Simulation summary

DFT-r2SCAN predicts that the (010) surface of Hf3GeC in Cmcm has a work function of 4.8 eV.
DFT-r2SCAN predicts that a (130)-oriented AuPd₂NaSi₂ surface in Imma has a work function of 4.3 eV.
DFT-r2SCAN predicts that a (102)-oriented Al₂La₃O₇ surface in I4/mmm has a work function of 2.5 eV.
r2SCAN+rVV10 predicts that a (112)-oriented BiHgLi₂ surface in I4/mmm has a work function of 4.0 eV.